First-principles data

formula & method & specific interface energy γ$_{i}$ [J/m2] \\
\hline
La$_{3}$Sn$_{7}$ contact on Ge(100) & DFT (r2SCAN) & 0.15 \\
TiC contact on AlN(10$\bar{1}$0) & DFT (r2SCAN) & 1.82 \\